Within PBE+D3(BJ), a sheet of HfNI [R-3m] (2 layers) is found to have a calculated minimum direct energy gap of 2.134 eV.
trigonal Al1 Ru3 Sc2 [P-3m1] was studied in GGA-PBE, where its average volume per atom equals 15.5 Å³/atom.
Within DFT-LDA, Si_P in hexagonal Ca1 Cu1 P1 [P6_3/mmc] (1-in-8 replacement) is found to have a DOS within ~0.4 eV of EF of 0.157 states/eV per atom.
orthorhombic Ge1 O4 Sn1(010) surface [Cmmm] (slab thickness = 10.0 Å) was studied in HSE06@PBE, where its E_vac − E_CBM equals 5.92 eV.
cubic Au1 Ni2 Sn1(110) surface [Fm-3m] (slab thickness = 8.8 Å) was studied in DFT-LDA, where its vacuum work function equals 5.07 eV.
Within r²SCAN+rVV10, YNbO4 [P21] is found to have an effective mass of electrons of 1.54 m_0.
orthorhombic Co1 Cu1 Ni1(010) surface [Imm2] (slab thickness = 9.0 Å) was studied in GGA-PBE, where its average nearest-neighbour interatomic distance equals 2.451 Å, its height difference between the highest and lowest nuclei in the film equals 7.251 Å and its minimum nearest-neighbour distance equals 2.426 Å.
In3GaN4 [Pm] was studied in GGA-PBEsol, where its average volume per atom equals 14.6 Å³/atom.
tetragonal hafnium silicon telluride [P4/nmm] was studied in PBE+D3(BJ), where its DOS within ~0.4 eV of EF equals 0.191 states/eV per atom.
monoclinic Mg1 O2 Zn1(010) surface [C2/m] (slab thickness = 7.5 Å) was studied in r2SCAN meta-GGA, where its specific surface energy equals 2.09 J m-2.
Within AM05, a (110) film of GeNiSi (about 8 Å thick, with Fe for the outermost Si) is found to have a vacuum work function of 4.51 eV.
Within RPBE, a 2D form of Ga1 Sb1 Te3 is found to have a DOS within ~0.4 eV of EF of 0.296 states/eV per atom.